| Formula | Space group | Method | Shear modulus [GPa] | Elastic modulus (E) [GPa] |
|---|---|---|---|---|
| Cr2Ru2O11 | Pmmn | r2SCAN+U+rVV10 | 26 | 62 |